YScIn2N4 (space group P2/m) was studied in DFT-PBEsol, where its K0 equals 183 GPa. rhombohedral CdZn₄O₅ (space group R3m) was studied in DFT-PBEsol, where its K0 equals 133 GPa.